[LAK] monoclinic Ag2PdSn [P21/m, No. 11]: calculated band gap = 0.00 eV
[PBEsol] hexagonal InK2O4Sc [P-6m2, No. 187], +1% biaxial strain in the (0001) plane (remark: doubtful): reciprocal of the direction-averaged inverse hole effective mass = 1.252 mₑ
[SCAN] tetragonal Cl3CuRb2 [I4/mmm, No. 139]: electron effective mass = 0.46 mₑ
[r²SCAN] rhombohedral B2Ga5InP8 [R3m, No. 160], +0.8% uniaxial strain along [0001]: mean transverse strain ε_trans = -0.158 %
[HSE06] monoclinic Cd2Mg6Se9Te3Zn4 [Pm, No. 6]: calculated band gap = 1.54 eV
[LDA] tetragonal AuIr3Y4 [P4/mmm, No. 123] (remark: doubtful: it includes the strain energy of another functional's geometry): formation energy per atom = -0.80 eV per atom
[LDA] rhombohedral Ni3Te4 [R-3m, No. 166]: calculated band gap = 0.00 eV
[rev-vdW-DF2] monoclinic Hg2SO4 (mercury(I) sulfate) [P2/c, No. 13], +2.4% biaxial strain in the (001) plane: total energy per atom referenced to zero strain = 3.471 meV atom⁻¹, ⟨σ∥⟩ (tension positive) = 1.611 GPa
[DSH] MoS2 [P-6m2], at 2 GPa: calculated minimum direct band gap = 2.148 eV, median ħω of optical transitions = 4.666 eV
[r²SCAN] tetragonal MnNiZn2 [I4/mmm, No. 139], at 3 GPa: average DOS within approximately ±0.2 eV of the Fermi level = 0.384 states/eV per atom, average Fermi velocity = 5.810 10⁵ m/s, spin polarisation near the Fermi level = -13.76 %, GH = 53.04 GPa, E_Hill = 141.1 GPa, elastic constant C11 = 185.8 GPa
[HISS] CsCrP2S7 [C2]: maximum spin magnetic moment on a single atom = 2.977 μB
[LDA] tetragonal BaMgO2 [P4/nmm, No. 129]: average volume per atom = 14.5 A^3/atom
[r²SCAN] orthorhombic PbTi5 [Cmmm, No. 65]: average volume per atom = 18.2 A^3/atom
[MS2] HfPd2Co [P4/mmm]: formation energy per atom = -0.64 eV per atom
[PBEsol] trigonal Ac2F2SeTe [P-3m1, No. 164]: reciprocal of the direction-averaged inverse hole effective mass = 0.460 mₑ, GH = 41.44 GPa, E_Hill = 105.1 GPa, elastic constant C11 = 145.4 GPa, elastic constant C12 = 65.50 GPa
[HSE06] trigonal Cr2MoN4V [P3m1, No. 156], P3m1 order with 9% unlike pairs: average DOS within approximately ±0.4 eV of the Fermi level = 0.370 states/eV per atom
[LAK] orthorhombic PtSi2Ti [Pmmm, No. 47], -3% uniaxial strain along [010], other dimensions held: average DOS within approximately ±0.2 eV of the Fermi level = 0.522 states/eV per atom, average Fermi velocity = 5.090 10⁵ m/s, total energy per atom referenced to zero strain = 9.621 meV atom⁻¹, uniaxial tensile stress (negative in compression) = -7.411 GPa
[TASK] triclinic Ga2HgSSe3 [P1, No. 1]: reciprocal of the direction-averaged inverse hole effective mass = 0.434 mₑ
[GW (G₀W₀@r²SCAN)] trigonal ordered PbSe0.8Te0.2 [P-3m1, No. 164]: calculated band gap = 1.22 eV
[PBEsol+DMFT] rhombohedral CoLa2O12PbSrTe2 [R3, No. 146], on the lattice of BaSrLa2CoTe2O12: maximum long-time d-shell magnetic moment in the paramagnetic phase = 2.863 μB, highest instantaneous on-site magnetic moment of the d electrons = 2.890 μB
[PBEsol] Ni2Cu2Sn3 [Amm2]: softest optical mode frequency at q = 0 (negative if unstable) = 58.92 cm⁻¹
[PBEsol] cubic MnTiF6 (manganese hexafluorotitanate) [Fm-3m, No. 225], -0.5% biaxial strain in the (111) plane (remark: doubtful: the differences between the cells may be largely numerical noise or rounding): orbital magnetic moment of the most magnetic element = -0.001 μB
[SevenNet-0 (machine-learned potential)] hexagonal BaHIS [P63mc, No. 186]: GH = 3.01 GPa, E_Hill = 8.44 GPa, elastic constant C11 = 20.76 GPa, elastic constant C12 = 13.41 GPa, elastic constant C13 = 10.39 GPa, elastic constant C33 = 18.37 GPa
[rev-vdW-DF2] Zr2SnTiTe8 [C2/m], +3% biaxial strain in the (001) plane, other dimensions held (remark: doubtful): total energy per atom referenced to zero strain = 12.57 meV atom⁻¹
[r²SCAN] tetragonal Ge4TaZr5 [P4/m, No. 83], -1% biaxial strain in the (001) plane (remark: doubtful: the k-mesh, or the interpolation on it, may be too coarse): average DOS within approximately ±0.2 eV of the Fermi level = 0.631 states/eV per atom
[r²SCAN] tetragonal FePt9Ti2 [P4/mmm, No. 123] (remark: not the ground state): softest optical mode frequency at q = 0 (negative if unstable) = 65.93 cm⁻¹
[SevenNet-l3i5+D3(BJ) (machine-learned potential)] tetragonal BrGeLaO2 [I4mm, No. 107]: formation energy per atom = -2.27 eV per atom
[HSE06] CrRuP [Pnma], +2.4% biaxial strain in the (001) plane, other dimensions held: calculated band gap = 0.22 eV
[r²SCAN] tetragonal CoFe5Ni3Pt [P4mm, No. 99], -1.6% biaxial strain in the (001) plane: total magnetic moment per atom = 1.87 Bohr magnetons per atom
[PET-OMat-S (machine-learned potential)] rhombohedral Cl6LaNa3 [R3, No. 146]: average volume per atom = 28.5 A^3/atom
[rMS-RPBEl] cubic ordered GeTe0.75Se0.25 [Pm-3m, No. 221]: average volume per atom = 25.0 A^3/atom
[LDA (VWN)] monoclinic MgNiRh6 [C2/m, No. 12]: total magnetic moment per atom = 0.00 Bohr magnetons per atom